- individual Al adatom at the Zn(0001) B-step with triangular microfacets: RPBE (remark: the same calculation in r2SCAN+rVV10 missed its lab check on metal adatoms; the adatom is metastable, as it's lower once it enters or rearranges the surface) E_ads(step foot) relative to the gas-phase atom (negative = exothermic) -2.490 eV
- Ta adatom at a close-packed Ni(100) step: r2SCAN+rVV10 (remark: this method missed its lab check on metal adatoms; the adatom is metastable, as it's lower once it enters or rearranges the surface) E_ads(step foot) relative to the gas-phase atom (negative = exothermic) -7.772 eV